According to HSE06 hybrid DFT, Zn-on-Hf substitutional defect near the amorphous HfO2/amorphous InGa3Zn2O8 heterointerface (5.6 Å from interface 2 in a-HfO2, coordinated by 7 O) (remark: one site in one model; this method missed its lab check) has an isotropic hyperfine coupling constant A_iso of the 17O nucleus with the most spin density, charge state +1 of -44.6 MHz.

At the HSE06 hybrid DFT level, a Si dangling bond (backed by three O) with added O near the interface of SiO2 on Si0.75Ge0.25(110) strained to Si (4.3 Å into the a-SiO2 from interface 2) (remark: one site in one model; this method missed its lab check) shows an isotropic hyperfine coupling constant A_iso of the 17O nucleus with the most spin density, charge state 0 of -36.4 MHz.

According to HSE06 hybrid DFT, interstitial oxygen near the interface between amorphous HfO2 and the underlying amorphous Al2O3 (within amorphous Al2O3, 1.5 Å off interface 1, attached to 2 O in charge state q = +2, to 2 Al and 1 Hf in charge state q = -2) (remark: one site in one model; this method missed its lab check) has an isotropic hyperfine coupling constant A_iso of the 17O nucleus with the most spin density, charge state +1 of -57.0 MHz.

At the HSE06 hybrid DFT level, an O atom in an interstitial position near the boundary between monoclinic HfO2(001) and amorphous SiO2 (6.3 Å into the monoclinic HfO2 from interface 1, bonded to 3 Hf + 1 O at charge +2, bonded to 3 Hf at charge -2) (remark: one site in one model; this method missed its lab check) shows an isotropic hyperfine coupling constant A_iso of the 17O nucleus with the most spin density, charge state +1 of -46.5 MHz.

At the HSE06 hybrid DFT level, a Si vacancy with added H near the interface of amorphous SiO2 on amorphous InGaZnO4 (1.8 Å into the amorphous SiO2 from interface 1) (remark: one site in one model; this method missed its lab check) shows an isotropic hyperfine coupling constant A_iso of the 17O nucleus with the most spin density, charge state 0 of -48.4 MHz.

At the HSE06 hybrid DFT level, interstitial hydrogen near the interface between amorphous La2O3 and the underlying amorphous HfO2 (within amorphous HfO2, 3.8 Å off interface 1, attached to 1 O in charge state q = +1, to 2 Hf and 2 La in charge state q = -1) (remark: one site in one model; this method missed its lab check) shows an isotropic hyperfine coupling constant A_iso of the 17O nucleus with the most spin density, charge state 0 of -145.1 MHz.